DFT results

| Compound | Space group | Theory | Remark | ΔHf [eV atom⁻¹] |
|---|---|---|---|---|
| Sc5SiS5 | C2/m | r²SCAN | - | -1.96 |
| Co5BSi2 | I4/mcm | r²SCAN | - | -0.31 |
| SrPbZr3O8 | Cm | HSE06 | - | -3.08 |
| InZnScY | P42/mmc | PET-OMat-S (machine-learned potential) | - | -0.40 |
| Li2TeI6 | R-3 | r²SCAN+D3(BJ) | - | -0.96 |
| Mo3Nb | Fm-3m | HSE06 | doubtful: it includes the strain energy of another functional's geometry | -0.09 |
| In2SrI4 | C2/m | HSE06 | - | -1.17 |
| GeTe2 | P41212 | r²SCAN | - | 0.02 |
| Sc3GeS2 | P-3m1 | r²SCAN+SOC | - | -1.75 |
| ordered Ge0.5Si0.5O2 | Pmmm | SCAN+rVV10 | doubtful: it includes the strain energy of another functional's geometry | -2.43 |
| Ba3SiS5 | P-43m | SevenNet-0+D3(BJ) (machine-learned potential) | - | -1.77 |
| PdWSi | Pnma | r²SCAN | doubtful: it relaxed to a cell whose proportions differ from the given one's by over 8% | -0.18 |
| Pb4Hg4Se7S | P3m1 | HSE06 | - | -0.40 |
| SrGeV2O8 | C2/m | HSE06 | - | -2.49 |
| TiRh4Al5 | P4/mmm | PET-OMAD-S (machine-learned potential) | - | -0.94 |
| CuSrBaO3 | C2/c | MACE-MPA-0 (machine-learned potential) | - | -2.12 |